Computed values

According to HSE, Al on Hf's site next to F on O's site in HfO2 in Pca21 (charge +1, spin 1/2, on the O site with 3 Hf at a mean 2.10 Å, about C1 symmetry, nucleus: O with 1 Al at 1.98 Å, 2 Hf at 2.08 to 2.25 Å and 1 O at 2.26 Å, 2.26 Å from the atom with the most spin) (remark: a lower, rearranged state exists; the electron may be partly the host's own) has a ¹⁷O principal hyperfine coupling constant (smallest in magnitude) of -8.63 MHz, a ¹⁷O HFC principal value Aii (second largest in magnitude) of -9.56 MHz, a ¹⁷O principal hyperfine coupling constant (largest in magnitude) of -150 MHz and a core correction A1c to the ¹⁷O Fermi-contact hyperfine coupling of 39.9 MHz.